Compound & Symmetry & Case & Theory & Remark & Result \\
\hline
Hf₄C₂SbTe & #187 & - & DFT (PBEsol) & without LO-TO splitting & highest zone-center phonon 565 cm⁻¹ \\
In₃Zn₂ & #164 & - & HSE06 hybrid DFT & - & formation energy 0.1 eV per atom \\
Ag₃Pt & #221 & external pressure of 4 GPa & r2SCAN meta-GGA & - & lowest optical phonon at the zone centre (negative if imaginary) 117.8 cm⁻¹ \\
RhLiS₂ & #164 & - & DFT (PBEsol) & - & lowest optical phonon at the zone centre (negative if imaginary) 187.2 cm⁻¹ \\